First-principles data

hybrid DFT (HSE06) run on AgH₂PO₄ in Fdd2, using the KH₂PO₄ cell parameters finished: calculated bandgap = 4.39 eV
optB88-vdW run on Ti₄CdSb in P6̄m2 finished: calculated bandgap = 0.00 eV
r2SCANh run on Ca₂Nb₂O₇ in P2₁ finished: calculated bandgap = 4.41 eV; vs experiment: Ca2Nb2O7 (phase not stated): band gap = 4.3 eV (powder)
hybrid DFT (HSE06) run on GaVO₄ in Cmcm, +1.5% axial strain in the [100] direction finished: calculated bandgap = 4.76 eV
mBEEF run on InGa₂TeSe₂ in P3m1 finished: calculated bandgap = 0.70 eV
DFT-PBEsol run on Ir2Ni3 in I4/mmm finished: calculated bandgap = 0.00 eV
GW (G₀W₀@r2SCAN) run on NiMoF₆ in R3̄, -1.2% axial strain in the [0001] direction finished: calculated bandgap = 2.70 eV
hybrid DFT (HSE06) run on Nb₃Ta₂Mo₄ in P3̄m1 finished: calculated bandgap = 0.00 eV
MS-B86bl run on C28H10F8Se4 in P21/c, on the lattice of C28H10F8S4 finished: calculated bandgap = 1.54 eV
DFT (r2SCAN) run on Sr₂IrPtSi₂ in P4̄m2, strained +1.8% in shear between [100] and [001] finished: calculated bandgap = 0.00 eV
revM11 run on C₇H₉NO₂S in P1, +0.75% isotropic strain within the (100) plane finished: calculated bandgap = 10.44 eV
QSGW run on cubic Hf₃N₄, -3% isotropic strain within the (110) plane finished: calculated bandgap = 1.99 eV; vs experiment: unstrained Hf3N4 (cubic Th3P4 type, I-43d): band gap = 1.8 eV (nearly direct; spectroscopy combined with theory, soft X-ray spectroscopy)